Simulation summary

Crystal; Space group; System; Theory; Electronic density of states near the Fermi level (within about 0.2 eV) [states/eV per atom]
Hf2 Sc8 Zr1 (1 1 0); P-1; 8.6 Å thick layer; DFT (r2SCAN); 1.598
TiMo4; R-3m; -; r2SCAN+rVV10; 0.495
Sc6 Si1 Zn5 (0 1 0); Cmmm; 14.0 Å thick layer; DFT (r2SCAN); 0.858
C4 Nb1 Ta2 Ti1 (1 1 0); P4/mmm; 11.0 Å thick layer; DFT (r2SCAN); 0.388